{"compound": "Cu1 Mg1 O4 Zn2", "space_group": "Pmm2, no. 25", "method": "LDA", "net spin moment [μB/atom]": 0.12}
{"compound": "SrCuAgSiSSe3", "space_group": "P1", "method": "M11-L", "remark": "doubtful", "electron effective mass m* [m0]": 0.28}
{"compound": "Co1 Ge1 Ti1", "space_group": "P-62m, no. 189", "system": "(0001) plane strained biaxially by +3.6%, remaining dimensions unchanged", "method": "WC", "net spin moment [μB/atom]": 0.15}
{"compound": "Ni1 Pd4", "space_group": "I4/mmm, no. 139", "system": "ε_[110] = -2%, uniaxial", "method": "LDA", "near-Fermi-level density of states (DOS, window half-width ≈ 0.2 eV) [states/eV per atom]": 1.793, "spin polarisation near the Fermi level [%]": -36.05, "highest spin magnetic moment among all atomic sites [Bohr magnetons]": 0.813}